DFT results

formula	symmetry	system	theory	remark	result
zincblende gallium(III) phosphide	F-43m	Mo_Ga, +1 charge state with 2 unpaired e⁻, excluding scattering by free carriers	PBEsol (partly with r²SCAN force constants) + T-matrix and Boltzmann transport	the same calculation in r2SCAN missed its lab check on dopants that give free carriers; the defect's scattering is probably a little low; leaves out scattering by the defect's spin or reorientation; from a small supercell, whose images affect the defect strongly	lattice thermal conductivity at 300 K (1e17 defects/cm³) 96.8 W/(m K); lattice thermal conductivity at 300 K (1e18 defects/cm³) 95.8 W/(m K); lattice thermal conductivity at 300 K (1e19 defects/cm³) 87.1 W/(m K); lattice thermal conductivity at 300 K (1e20 defects/cm³) 53.9 W/(m K); lattice thermal conductivity at 300 K (1e21 defects/cm³) 22.3 W/(m K)
2×1-reconstructed Ge(100) with both atoms of each dimer terminated by one H apiece	-	full inhibitor layer of (dimethylamino)trimethylsilane (bound by SiMe3(NMe2) + H* → SiC3H9* + C2H7N), surface cell area 1.28 nm², 3.1 molecules nm⁻²	rev-vdW-DF2//r²SCAN+rVV10	r2SCAN+rVV10 missed its lab check on layers' densities and losses; the full layer is unfavourable at 200 °C and 100 Pa; this layer may not form	mean reaction energy per molecule 0.07 eV; reaction energy of putting back the most weakly held molecule 0.41 eV
surface reaction Ti(CH3)Cl3(ads) + H(ads) → TiCl3(ads) + CH4(ads) on γ-TiAl(110), Al-terminated	-	-	optB88-vdW//rev-vdW-DF2	the same calculation in rev-vdW-DF2 missed its lab check; a much lower path may exist	activation barrier from the separately adsorbed reactants 1.45 eV
the gas-phase ion-pair formation e⁻ + TaCl4(NMe2) → TaCl4⁺ + NMe2⁻ + e⁻	-	-	B2GP-PLYP-D3(BJ)//ωB97X-D3(BJ)	not checked against measurements	thermochemical threshold energy at 0 K 10.02 eV
one Sb atom on free-standing monolayer 1T-SnS2 with one S vacancy in the upper face	-	where it lands from above, in a periodic sheet of 47 atoms	r²SCAN+rVV10	-	highest filled level relative to the vacuum (on the atom's side) -6.22 eV; lowest empty level relative to the vacuum (on the atom's side) -5.58 eV
P42/mnm phase of SnO2 in which zirconium substitutes for 2.08% of the tin atoms (5.7×10²⁰ dopants per cm³)	-	periodically doped with neutral impurities, r2SCAN cell parameters from before doping, excluding SOC	LAK on r²SCAN geometries	not checked against measurements	mean energy of the second-lowest Zr d level in the conduction band (above the valence band edge) 5.62 eV; bottom of the second-lowest Zr d level in the conduction band (above the valence band edge) 5.31 eV; top of the second-lowest Zr d level in the conduction band (above the valence band edge) 5.81 eV; filling of the second-lowest Zr d level in the conduction band 0.0 %; share on Zr of the second-lowest Zr d level in the conduction band 56 %
SiHF* dissociation to SiH* + F* at the (110) surface of tungsten	-	-	RPBE//rev-vdW-DF2	not checked against measurements	reaction energy (each species adsorbed separately) 0.33 eV
hydrogen interstitial (H_i) in a-In-Ga-Zn-O with In:Ga:Zn = 3:1:2	-	+1 charge state, OH with O bonded to Zn (2.01 Å) and In×2 (2.18/2.36 Å), d(H···O) = 2.26 Å to the next O	r2SCAN	a learned potential made the glass; this method's wavenumbers just missed their lab check	harmonic O-H stretch wavenumber 3718 cm-1; O-H bond length 0.967 Å; Bader charge of H 0.57 e
Sb-doped SiGe (F-43m, 6.25% of Ge sites substituted, 1.5×10²¹ cm⁻³)	-	ordered alloy, neutral dopants in a periodic supercell, undoped r2SCAN lattice parameters, without SOC	r2SCAN	not checked against measurements	shift of the valence band edge on doping (aligned at the host's cores) -0.083 eV; spectral weight kept by the valence band edge 99 %; share of the valence band edge on Sb 4.9 %; shift of the conduction band edge on doping (aligned at the host's cores) -0.104 eV; spectral weight kept by the conduction band edge 98 %; share of the conduction band edge on Sb 7.8 %
beta-gallia	-	S_O, O site (3 × Ga, 1.84–1.94 Å), q = 0	r2SCAN	-	Bader charge of O (mean over 2 atoms 3.2 Å from the defect's centre) -1.29 e
an O vacancy holding two H in amorphous In-Ga-Zn oxide (In:Ga:Zn = 1:1:2)	-	mean over sites	r²SCAN + transition-state theory	a learned potential made the glass; not checked against measurements; in r2SCAN it would probably ionise first at some sites	log10 of the lowest-barrier hop's rate per second (charge 0, H moves among the metals, at 100 °C) 2.3; log10 of the lowest-barrier hop's rate per second (charge 0, H moves among the metals, at 250 °C) 5.4; log10 of the lowest-barrier hop's rate per second (charge 0, H moves among the metals, at 400 °C) 7.2
gas-phase reaction Te(OEt)2 → Te(OH)(OEt) + C2H4	-	-	CCSD(T)//PBE0-D3(BJ)	not checked against measurements	reaction enthalpy at 298 K 61.0 kJ/mol
hydroxylated α-Al2O3(0001) surface with 15.3 bridging OH groups per nm²	-	surface O atom (bonded to 2 Al, and to Al of the adsorbate; accepting an H bond from O; level with the adsorbate-free surface's top heavy atom) beside the adsorbed product of the step O-AlMe2* + H2O → O-AlMe(OH)* + CH4 (earlier: AlMe3 monomer binds at O-H and loses Me as CH4), coverage 0.73 × 10¹⁴ cm⁻²	HSE06 ΔSCF on r²SCAN+rVV10 geometries	its lab check passed, but had no case like this; the product may have lower forms	core-level O 1s binding energy (from the vacuum level of the adsorbate-free surface, calibrated to one measured line) 533.80 eV; core-level O 1s binding-energy shift (relative to the substrate's own line) -0.35 eV
gaseous ZnEt(NEtMe)	-	name: ethyl(ethylmethylamido)zinc	ωB97M-V//ωB97X-D3(BJ)	not checked against measurements	vertical ionization energy 7.41 eV; adiabatic ionization energy 7.19 eV
a-InGaZnO4	-	In atom (bonded to 6 O; 2.74 Å from the defect) at interstitial H (charge -1; as H on metal; nearest metals Zn at 1.8 Å, Ga at 1.8 Å, In at 2.1 Å, In at 2.7 Å and Zn at 3.1 Å)	LAK on r²SCAN geometries	such values missed their lab check, which had only other elements; a learned potential made the glass; usually not the lowest form at this charge; the sign means little, as η is near 1	quadrupole coupling C_Q of ¹¹⁵In -66 MHz
uncovered (110) face of molybdenum	-	F atom (bonded to 3 Mo of the surface; one of 3 alike) of reacted NF3 (split into N (on Mo) and 3 × F (on Mo)), coverage 0.89 × 10¹⁴ cm⁻²	r²SCAN on r²SCAN+rVV10 geometries	other products may be lower	Bader charge of F (ground state) -0.74 e; Bader charge of F (with the core hole, counting its charge) -0.08 e; adsorbate's gain of Bader electrons with the core hole (which overstates the charge transfer) 0.38; range of the initial-state F 1s shifts over the like atoms (highest less lowest) 0.10 eV